Computed values

compound & space group & system & theory & remark & result \\
\hline
substitutional tungsten at the Hf site in the 180° polarization domain wall lying on (100) in Pca2_1 HfO₂ & - & wall without tetragonal-mode reversal or polar-layer shift, one q = +2 defect per 51 Å² of wall, located at (0, 0, 0) in the non-polar parent cell & r²SCAN+rVV10 & not checked against measurements; uncorrected for its images' field, which can attract the wall & absolute energy difference between the two domains 0.009 eV \\
clean nickel (111) surface & - & ordered monolayer of the thiol C11H22S (R-SH → RS* + ½ H2, R = undec-10-enyl), coverage 4.81 molecules nm⁻², 1 per surface cell & optB88-vdW on rev-vdW-DF2 geometries & not checked against measurements; uncertain by about 0.2 μB & Δμ_spin of the ferromagnetic slab (coated − uncoated) -0.4 μB per molecule \\
alpha-quartz SiO₂ & P3₂21 & pair made of magnesium on the silicon site and an oxygen vacancy (Mg_{Si}–V_{O}), spin-polarized, total moment 1 μB at charge state -1 and 0 μB at charge state -2, not the lowest-energy structure but a metastable one at charge state -2 & HSE06 hybrid DFT & - & mass-weighted atomic displacement between the relaxed -1 and -2 charge states 2.98 amu^½ Å; largest single-atom relaxation between charge states -1 and -2 0.36 Å \\
polar orthorhombic HfO₂ & Pca2₁ & iron interstitial (Feᵢ), using elemental reference phases for the atomic chemical potentials & HSE06 hybrid DFT & a lower state may be missing; an unsure finite-size correction; a hybrid suits this metal reservoir poorly; not checked against measurements & ΔEf(q = +5) with the Fermi energy at the VBM -6.10 eV \\